Computed values

| Compound | Space group | System | Theory | Remark | Formation energy [eV per atom] | measured |
|---|---|---|---|---|---|---|
| Li₃PS₂Se₂ | Fmm2 | - | GGA-PBE | - | -0.85 | - |
| Cs₂I₆PbSn | P4/mmm | - | revPBE+D3(BJ) | - | -1.54 | - |
| cubic cadmium telluride | - | - | r²SCAN | doubtful: it includes the strain energy of another functional's geometry | -0.56 | formation enthalpy = -92.5 kJ/mol, or -0.479 eV/atom (single crystal, 298 K) |
| indium(I) bromide | Cmcm | - | r²SCAN | doubtful: it includes the strain energy of another functional's geometry | -0.85 | formation enthalpy = -175.3 kJ/mol (298.15 K) |
| Ag₂CuSn | Pmm2 | - | r²SCAN | doubtful: it includes the strain energy of another functional's geometry | 0.09 | - |
| MoS₂Se₂W | Cm | - | PBE+D3(BJ) | - | -0.80 | - |
| Al₃In₂P₃Sb₂ | Cm | - | r²SCAN | - | -0.39 | - |
| 2H-WTe2 | P63/mmc | - | r2SCAN+rVV10 | doubtful: it includes the strain energy of another functional's geometry | -0.08 | WTe2 (Pmn21): formation enthalpy = -38 kJ/mol, or -0.131 eV/atom (single crystal, 298.15 K, fluorine combustion calorimetry) |
| CdMg₂SSe₂ | Cmc2₁ | - | WC | doubtful: it includes the strain energy of another functional's geometry | -1.06 | - |
| Cs3Sn2PbBr9 | P-3m1 | - | GGA-PBE | - | -1.35 | - |
| S₃SeSn₂ | Pmc2₁ | - | PBE+D3(BJ) | - | -0.48 | - |
| C₂NbTa | P6̄m2 | - | GGA-PBEsol | - | -0.23 | - |
| Ge₂MoSi₄W₂ | Fmm2 | - | GGA-PBEsol | - | -0.34 | - |
| strontium nitride fluoride | R3̄m | - | PET-MAD-S 1.6 (machine-learned potential) | - | -2.11 | - |
| PtSe₄Sn | - | two-dimensional crystal | r²SCAN | - | -0.44 | - |
| AlBN₂ | Cm | - | GGA-PBE | doubtful: it includes the strain energy of another functional's geometry | -1.00 | - |
| AsMgPSi | I2₁2₁2₁ | - | DFT-LDA | - | -0.34 | - |
| orthorhombic SnTi₃ | - | - | PW91 | doubtful: it includes the strain energy of another functional's geometry | -0.28 | - |
| HfSn2S5Se | - | sheet | GGA-PBE | doubtful: it includes the strain energy of another functional's geometry | -0.74 | - |
| Cd4SeS3 | Pm-3m | - | MACE-MPA-0 (machine-learned potential) | - | -0.50 | - |
| Al₂GeO₆Sn | R3 | - | GGA-PBEsol | - | -2.16 | - |
| InGa2Al3P3As3 | Cm | - | PBEsol+D3(BJ) | doubtful: it includes the strain energy of another functional's geometry | -0.33 | - |
| thortveitite (Sc2Si2O7) | C2/m | - | SevenNet-l3i5 (machine-learned potential) | - | -3.16 | - |
| HfZrC | Pmn21 | - | r²SCAN | doubtful: it includes the strain energy of another functional's geometry | -0.71 | - |
| Rh₃W | P6₃/mmc | - | GGA-PBE | - | -0.28 | - |
| AlIn₂N₅Sc₂ | C2/m | - | PET-OMat-S (machine-learned potential) | - | -0.84 | - |
| HgSeTeZn | R3m | - | GGA-PBE | doubtful: it includes the strain energy of another functional's geometry | -0.29 | - |
| As₂GaIn₂Sb | Cm | - | PET-OMat-S+D3(BJ) (machine-learned potential) | - | -0.13 | - |
| GeSb₂Se₂Te₂ | R3m | two-dimensional crystal, number of layers: 1 | DFT-LDA | - | 0.02 | - |
| 3R-MoTe2 | R3m | sheet, 1 layer | rSCAN | doubtful: it includes the strain energy of another functional's geometry | -0.29 | - |
| GeNiPt₇Si₇ | Pm | - | r²SCAN | - | -0.63 | - |
| BaCuO₃Sr | Imm2 | - | GGA-PBE | - | -2.13 | - |